Simulation summary

* moissanite-6H (silicon carbide), (20-21) slab: r2SCAN meta-GGA (remark: may be polar) surface energy 3.6 J/m2 [measured: SiC (phase not stated): mean surface energy 2.8 J/m² (ceramic)]
* RuRh4 in I4/m, (231) surface: r2SCAN meta-GGA surface energy 2.6 J/m2
* Cu4Se5S (021) surface in Pmmn, no. 59: r2SCAN meta-GGA surface energy 0.3 J/m2
* SrSb2 (001) surface in P2_1/m, no. 11: r2SCAN+rVV10 (remark: perhaps lowered by a distortion) surface energy 0.6 J/m2
* Lu8Y7MoO24 (10-10) surface in P-3m1, no. 164: r2SCAN meta-GGA surface energy 1.2 J/m2
* FeGaAl (100) surface in Pmmm, no. 47: r2SCAN meta-GGA surface energy 1.7 J/m2
* boron carbide (20-1) surface in Cm, no. 8: r2SCAN meta-GGA (remark: may be polar) surface energy 2.9 J/m2
* Sc2RuAl3 (10-10) surface in P6_3/mmc, no. 194: r2SCAN meta-GGA surface energy 1.5 J/m2